| formula | case | functional | remark | mean Born effective charge of Pr [e] | mean Born effective charge of Hf [e] | mean Born effective charge of O [e] |
|---|---|---|---|---|---|---|
| praseodymium-doped HfO2 in the polar Pca2_1 phase, Pr on 12.5% of cation sites with compensating V_O on 3.12% of O sites | no applied stress, one SQS realization with cell contents Hf28Pr4O62 | r2SCAN+rVV10 | the polar phase is strongly distorted | 4.14 | 5.17 | -2.60 |